When ZnBeO2 [I-42d] is calculated with the RPA on a second structure type (on r2SCAN's orbitals), the RPA relative energy of the α-NaFeO₂-type phase is 392 meV/atom and the absolute RPA energy difference from the α-NaFeO₂-type structure is 392 meV/atom.